O4SiZn2-II by r²SCAN → average QTAIM atomic volume of Zn 10.5 Å^3, average QTAIM atomic volume of Si 2.8 Å^3, average QTAIM atomic volume of O 13.9 Å^3
H6Na2Ni (space group No. 225) by r²SCAN → average QTAIM atomic volume of Na 9.1 Å^3, average QTAIM atomic volume of Ni 11.6 Å^3, average QTAIM atomic volume of H 9.5 Å^3
Ba2PPtRu (space group No. 129) by r2SCAN+rVV10 → average QTAIM atomic volume of Ba 28.6 Å^3, average QTAIM atomic volume of Ru 17.4 Å^3, average QTAIM atomic volume of Pt 37.4 Å^3, average QTAIM atomic volume of P 23.6 Å^3
GaPS2Se2 (space group No. 1) by r2SCAN+rVV10 → average QTAIM atomic volume of Ga 13.6 Å^3, average QTAIM atomic volume of P 12.6 Å^3, average QTAIM atomic volume of Se 30.5 Å^3, average QTAIM atomic volume of S 28.3 Å^3
BaCd2Sb2 (space group No. 164) by r2SCAN+rVV10 → average QTAIM atomic volume of Ba 28.9 Å^3, average QTAIM atomic volume of Cd 25.0 Å^3, average QTAIM atomic volume of Sb 40.8 Å^3
CsI8MnZn2 (space group No. 148) by r2SCAN+U+rVV10 → average QTAIM atomic volume of Cs 40.5 Å^3, average QTAIM atomic volume of Zn 15.4 Å^3, average QTAIM atomic volume of Mn 13.4 Å^3, average QTAIM atomic volume of I 45.2 Å^3
ZnNi2O4 (space group I41/a) by r2SCAN+U → average QTAIM atomic volume of Zn 10.5 Å^3, average QTAIM atomic volume of Ni 7.4 Å^3, average QTAIM atomic volume of O 10.9 Å^3
InNi8Y3 (space group No. 160) by r²SCAN → average QTAIM atomic volume of Y 14.1 Å^3, average QTAIM atomic volume of Ni 14.4 Å^3, average QTAIM atomic volume of In 18.2 Å^3
CrCsP2S4Se3 (space group No. 5) by r2SCAN+rVV10 → average QTAIM atomic volume of Cs 37.6 Å^3, average QTAIM atomic volume of Cr 10.2 Å^3, average QTAIM atomic volume of P 12.3 Å^3, average QTAIM atomic volume of Se 31.8 Å^3, average QTAIM atomic volume of S 30.1 Å^3
Ga8Rh3Yb3 (space group No. 71) by r²SCAN → average QTAIM atomic volume of Yb 15.9 Å^3, average QTAIM atomic volume of Rh 19.6 Å^3, average QTAIM atomic volume of Ga 17.8 Å^3
Ir3Sc4Zn (space group No. 139) by r²SCAN → average QTAIM atomic volume of Sc 10.0 Å^3, average QTAIM atomic volume of Ir 25.8 Å^3, average QTAIM atomic volume of Zn 18.0 Å^3
Sc4RuCu2Zn (space group R-3m) by r²SCAN → average QTAIM atomic volume of Sc 11.3 Å^3, average QTAIM atomic volume of Ru 26.9 Å^3, average QTAIM atomic volume of Cu 21.1 Å^3, average QTAIM atomic volume of Zn 23.1 Å^3